Simulation summary

Compound & Symmetry & Theory & Plasma frequency ωp (r²SCAN, with any spin-orbit correction) [eV] \\
\hline
Hf₄C₃O & Cmmm & the bands' velocities (r2SCAN, with PBEsol's spin-orbit correction) & 5.19 \\
Sr₃Cu₄Sb₄ & C2/m & the bands' velocities (r2SCAN, with PBEsol's spin-orbit correction) & 1.93 \\
SrAu₂Sb₂ & P2₁/m & the bands' velocities (r2SCAN, with PBEsol's spin-orbit correction) & 3.54 \\
Hf₅NiSb₃ & P6₃/mcm & the bands' velocities (r2SCAN, with PBEsol's spin-orbit correction) & 2.99 \\
beta-thorium disilicide & - & the bands' velocities (r2SCAN, with PBEsol's spin-orbit correction) & 5.40 \\
Rh₇Sn & Fm-3m & the bands' velocities (r2SCAN, with PBEsol's spin-orbit correction) & 6.42 \\
RbNa3Hg4 & Pmma & the bands' velocities (r2SCAN, with PBEsol's spin-orbit correction) & 3.53 \\
Sc4SbTe4 & C2/m & the bands' velocities (r2SCAN, with PBEsol's spin-orbit correction) & 2.68 \\